DD-PBE0 on HSE06 geometries run on diamond cubic silicon, interstitial Ta atom, charge +2, spin 3/2, about Td symmetry, nucleus: Si with 4 Si at 2.35 to 2.44 Å and 1 Ta at 2.79 Å, 2.79 Å from the atom with the most spin, mean of 6 alike (remark: sensitive to the k-mesh; the isotropic part lacks core polarization) finished: isotropic ²⁹Si hyperfine coupling a = -1.06 MHz, axial ²⁹Si hyperfine coupling b (A∥ = a + 2b) = -4.50 MHz
HSE run on beta-Si3N4 (P63/m), Al on Si's site next to interstitial H, charge -1, spin 1/2, about Cs symmetry, nucleus: Si with 4 N at 1.73 to 1.74 Å, 2.74 Å from the atom with the most spin (remark: this charge is never the stable one; the isotropic part lacks core polarization) finished: isotropic ²⁹Si hyperfine coupling a = -2.11 MHz, axial ²⁹Si hyperfine coupling b (A∥ = a + 2b) = -0.48 MHz